Computed values

Formula; System; Theory; Shortest chlorine–tungsten distance, from the molecule to the surface [Å]; Shortest zirconium–tungsten distance, from the molecule to the surface [Å]; Height of the precursor's Zr relative to the undisturbed layer's topmost non-H atom [Å]; Bader charge of the adsorbate [e]
clean (110) surface of tungsten; "ZrCl4 adsorbed on a full inhibitor layer of aniline (bound by aniline → C6H6N* + ½ H2; 2.7 per nm²), less one molecule per cell,, 1.48 nm² cell"; r2SCAN+rVV10; 2.53; 2.80; 0.2; -0.85